V_O–H complex near the a-Al2O3/bixbyite In2O3(001) interface, 1.9 Å into the amorphous Al2O3 from interface 1
functional: r²SCAN
remark: one site in one model; includes a wider rearrangement of the stack; a lower structure may be missing; the passivant doesn't stay bonded at the defect; its depth differs with its charge; not checked against measurements
binding energy relative to an isolated H atom (positive when bound) with the Fermi level at the valence band maximum of bixbyite In2O3: 5.33 eV
hydrogen binding energy referenced to the isolated atom (Fermi energy at the center of the bixbyite In2O3 bandgap, positive if favorable): 4.49 eV
binding energy relative to an isolated H atom with the Fermi level at the conduction band minimum of bixbyite In2O3 (positive = bound): 3.66 eV

pseudomorphic GaP on Si(001), Ga atom (bonded to 4 P at 2.36 Å; 8.2 Å into the GaP from the interface) in a stack
functional: HSE06 ΔSCF
remark: atoms' shifts narrowly missed their lab check; one small model of the interface
Ga 2p XPS peak shift toward higher binding energy from the average position inside the GaP: 0.00 eV

amorphous indium gallium zinc oxide with an atomic ratio of In:Ga:Zn = 5:1:6, metal with a share of the trapped electrons at an O vacancy holding one H (charge -1; with two electrons trapped on metals)
functional: LAK ΔSCF on r²SCAN geometries
remark: not checked against measurements; a learned potential made the glass; most sites may ionize in a larger cell; most sites are probably less stable than at charge +1
1σ spread of the Zn 2p core-level binding-energy shift over 5 sites where that atom is Zn: 0.20 eV

SnO2:Si (P42/mnm, 4.17% of the Sn sublattice, [Si] = 1.1×10²¹ cm⁻³), periodic array of neutral dopants, at the undoped r2SCAN lattice, no spin-orbit coupling
functional: LAK on r²SCAN geometries
remark: the same calculation in HSE06 missed its lab check
computed doping-induced band gap change between the host-like band edges: -0.219 eV

a-Al2O3 with a surface OH coverage of 7.2 per nm², reaction Mo(MeCp)(CO)2(NO) → Mo(MeCp)(CO)(NO)* + CO (Mo(MeCp)(CO)2(NO) = dicarbonyl(methylcyclopentadienyl)(nitrosyl)molybdenum) at a full inhibitor layer of acetylacetone (enol) (bound by Hacac + OH* → C5H7O2* + H2O; 3.6 per nm²), less one molecule per cell,, 1.11 nm² cell
functional: r²SCAN+rVV10
remark: one patch of a glass that a learned potential made; the slab has a lower form
d(Mo–O) of the reacting pair at the TS: 2.16 angstrom
d(Mo–C) of the reacting pair at the TS: 2.70 angstrom

elementary step AlBrI3* + * → AlI3* + Br* on Al3Ti(110) with Al termination
functional: RPBE//rev-vdW-DF2
intrinsic activation energy of the surface step, from the adsorbed reactant: 0.84 eV

*CF2C(O)O → *CFC(O)O + *F over Rh(211)
functional: r²SCAN+rVV10//rev-vdW-DF2
remark: the same calculation in rev-vdW-DF2 missed its lab check; the slab's lower magnetic state isn't used
intrinsic activation energy of the surface step, from the adsorbed reactant: 0.75 eV

gaseous RuCl3Br, name: bromotrichlororuthenium
functional: binary-encounter-Bethe (BEB) theory on Hartree-Fock orbitals with an ωB97M-V threshold
remark: not checked against measurements; Hartree-Fock's electronic state may differ from DFT's; a ground state's spin is unsure
maximum total ionisation cross section by electron impact: 16.9 Å²
E(σ_max) for electron-impact ionization: 72 eV

aqueous-phase oxidation of In(OH)2(H2O)-NH2 (a model cluster for InN) with Br2 at the In-N bond, 3 further explicit waters, etchant at 1 mol/L, multistep oxidation
functional: LC-ωPBE-D3(BJ)/SMD//B3LYP-D4
remark: this method missed its lab check; no saddle was found, so a constrained structure stands in for it; in ωB97M-V/SMD it lies below a neighboring minimum, so is no barrier from that side; includes the metal's uptake of water; the metal may hold too few waters
Gibbs energy change from the separated reactants to transition state 2 (Br–Br bond scission) at 25 °C: 5.9 kJ mol⁻¹

P-covered Mo(110) surface (atomic P adlayer), 1.12 nm² cell
functional: optB88-vdW//rev-vdW-DF2
remark: at best metastable in rev-vdW-DF2
mean energy of formation per adsorbate from PH3(g) and H2(g) at 16.9 per nm²: -0.96 eV

nickel disilicide (NiSi2), (221) surface, fluorite structure, unreconstructed, terrace ending in a whole Si-Ni-Si layer, vicinal to (111), lowest-energy edge termination in PBEsol at midway chemical potentials, whose least coordinated atom is Ni with 6 neighbours, stoichiometric
functional: RPBE on rescaled PBEsol geometries
remark: not checked against measurements
surface energy σ: 0.96 J/m²

monoclinic ordered Ga0.125Al0.875N (Cm), Cl at the N position (ClN), an ordered alloy, on the 4b site with 3 Al + 1 Ga neighbours at a mean 1.90 Å, with the pure elements as reservoirs
functional: rev-vdW-DF2 with HSE06 band edges
remark: a lower state may be missing; not converged with the cell's size; not checked against measurements
defect formation energy E^f for a mid-gap Fermi level: 3.33 eV
equilibrium charge state for a mid-gap Fermi level: 2 e

zinc blende GaN with Y on 50% of the cation sites, stress-free, one quasi-random Ga24Y24N48 cell
functional: HSE06 on r²SCAN+rVV10 geometries
remark: not checked against measurements
valence band top measured from that of the wurtzite phase, using anion alignment: -0.05 eV
conduction band minimum relative to that of the wurtzite phase, anion-aligned: -0.18 eV

Cu on Ti's site in amorphous Ti42C17N41, mean over sites
functional: RPBE on r²SCAN geometries
remark: not checked against measurements; a learned potential made the glass; some hops end in hardly any well; sites were chosen for an easy hop of the host's atom
migration barrier into a neighboring Ti vacancy: 0.59 eV

gas-phase reaction Ga(NEt2)3 + NH3 → Ga(NH2)(NEt2)2 + HNEt2
functional: ωB97M-V//PBE0-D3(BJ)
remark: not checked against measurements
298 K reaction enthalpy: -3.3 kJ mol⁻¹
reaction Gibbs free energy at 298 K and 1 bar: -17 kJ mol⁻¹
reaction Gibbs free energy at 500 K and 1 bar: -29 kJ mol⁻¹
reaction Gibbs free energy at 700 K and 1 bar: -41 kJ mol⁻¹

the reaction Ru(EtCp)(dmpd)* → Ru(EtCp)* + dmpd* on Ru(0001), dmpd: 2,4-dimethylpentadienyl
functional: harmonic transition-state theory on RPBE//rev-vdW-DF2
remark: only an estimate, as no saddle converged
log10(k_rev/s⁻¹) at 300 °C, per site at unit coverages: -13.2
log10 of the reaction probability per incident gas molecule at 300 °C: -17.4